Calculations on InSbTe3 [R3m] with HSE06 yield a calculated E_gap of 0.30 eV.